Computed values

Q: What does DFT-HSE06 give for the (010) Y₂SSe₂ surface (#71) (11.2-Å-thick slab)?
A: The surface energy σ is 0.41 J/m2.